First-principles data

Cu16O7N (I-43m) by r2SCAN → formation energy per atom -0.4 eV/atom
ThHf2Se6 (P-31m) by r²SCAN+D4 → average volume per atom 28 A^3/atom
rubidium hafnium telluride (Rb2HfTe3) (P2_1/c) by HSE06 → calculated Eg^dir 0.80 eV, calculated band gap in the presence of spin-orbit coupling 0.67 eV
intermetallic Hf3Au4Sn4 (Pmn2_1), (011) surface by r2SCAN → γ_surf 1.0 J/m^2
Sc4SiS2 (Cmcm) by r2SCAN → total magnetic moment per atom 0.0 Bohr magnetons per atom
ordered Hg0.5Cd0.5Te0.5Se0.5 (I2_12_12_1), start: r²SCAN by GW (G0W0@r²SCAN) → calculated band-gap energy 0.6 eV
beryllium aluminum vanadium oxide (BeAlVO4) (Pnma), (100) surface by r2SCAN → r2SCAN molecular adsorption energy of NH3 -1.29 eV
manganese aluminum rhenium oxide (MnAlReO7) (P-3), (0001) surface by HSE06, as a correction to r²SCAN+U+rVV10 → IP_HSE06 8.84 eV, E_vac − E_CBM (HSE06, most stable face) 5.13 eV